Simulation summary

1. adsorbate-free Mo (110) facet, surface Mo atom (bonded to 10 Mo, and to O of the adsorbate; 0.1 Å above the adsorbate-free surface's top heavy atom; one of 6 alike) beside intact adsorbed RuO4, areal coverage of 0.89 per square nanometer: RPBE ΔSCF on r²SCAN+rVV10 geometries (remark: its lab check passed, but had no case like this; partly dissociated, with a bond stretched by over 18%; at best metastable, as a reacted form is lower) core-level Mo 3d5/2 binding energy (from the Fermi level, calibrated to one measured line) 227.86 eV, core-level Mo 3d5/2 binding-energy shift (relative to the substrate's own line) -0.04 eV